DFT results

beta-Mg$_{2}$P$_{2}$O$_{7}$ in C2/m, Sc at the Mg position, in the growth that favours it most by r²SCAN with HSE06 band edges → defect formation energy at mid-gap 0.61 eV
cubic BaZrO$_{3}$, Nb at the Zr position, in the growth that favours it most by r²SCAN with HSE06 band edges (remark: further charges may be stable) → defect formation energy at mid-gap -1.40 eV
LaAuO in P4/nmm, F at the O position, in the growth that favours it most by r²SCAN with HSE06 band edges (remark: further charges may be stable; The perfect crystal gains by a distortion that a defect or a carrier set off in another calculation, so it is probably unstable at 0 K, and these numbers are for the undistorted form; Its formation energy is below zero at every Fermi level, so either the crystal takes up this defect in bulk, or a competing phase that would limit it isn't listed) → defect formation energy at mid-gap -0.39 eV
Ag2In2TeSe3 in C2, Gd on Ag's site, in the growth that favours it most by r²SCAN+rVV10 with HSE06 band edges (remark: further charges may be stable) → defect formation energy at mid-gap 1.63 eV
Sr2CuGaO3S in P4/nmm, Mg on Ga's site, in the growth that favours it most by r²SCAN with HSE06 band edges → defect formation energy at mid-gap -0.30 eV
Ba$_{2}$Bi$_{2}$O$_{5}$ in P2$_{1}$/c, Cl at the O position, site 2a at 0 0 0, in the growth that favours it most by r²SCAN with HSE06 band edges → defect formation energy at mid-gap 1.09 eV
alpha-B, B self-interstitial, in the growth that favours it most by r²SCAN with HSE06 band edges (remark: further charges may be stable) → defect formation energy at mid-gap 4.03 eV
rhombohedral perovskite BiAlO$_{3}$, Pb at the Bi position, in the growth that favours it most by r²SCAN with HSE06 band edges (remark: further charges may be stable) → defect formation energy at mid-gap 0.24 eV
Ba$_{3}$(BO$_{3}$)P in P6$_{3}$/mmc, Gd at the Ba position, site 2b at 0 0 0.25, in the growth that favours it most by r²SCAN with HSE06 band edges (remark: further charges may be stable) → defect formation energy at mid-gap 0.69 eV
Ba$_{2}$Y$_{2}$O$_{5}$ in C2/m, Ba self-interstitial, in the growth that favours it most by r²SCAN with HSE06 band edges (remark: further charges may be stable) → defect formation energy at mid-gap 1.21 eV
rutile TiO$_{2}$ in P4$_{2}$/mnm, Re at the Ti position, in the growth that favours it most by r²SCAN with HSE06 band edges → defect formation energy at mid-gap -0.97 eV
diamond cubic Si in Fd-3m, Pd on Si's site, in the growth that favours it most by r²SCAN with HSE06 band edges (remark: further charges may be stable) → defect formation energy at mid-gap 2.25 eV
HfNb$_{3}$O$_{6}$ in R$\bar{3}$, Cl at the O position, site 18f at 0.02 0.2 0.67, in the growth that favours it most by r²SCAN with HSE06 band edges → defect formation energy at mid-gap 1.53 eV
WO$_{3}$ in P2$_{1}$/c, H at the O position, site 4e at 0.04 0.54 0.28, in the growth that favours it most by r²SCAN with HSE06 band edges (remark: further charges may be stable) → defect formation energy at mid-gap 0.70 eV
pyrochlore Bi$_{2}$Pt$_{2}$O$_{7}$, Sn at the Bi position, in equilibrium with the phases into which the crystal would decompose by r²SCAN with HSE06 band edges (remark: further charges may be stable) → defect formation energy at mid-gap 0.85 eV
Ba$_{2}$Si$_{3}$O$_{8}$ in P2$_{1}$/c, Ba self-interstitial, in the growth that favours it most by r²SCAN with HSE06 band edges (remark: further charges may be stable) → defect formation energy at mid-gap 1.47 eV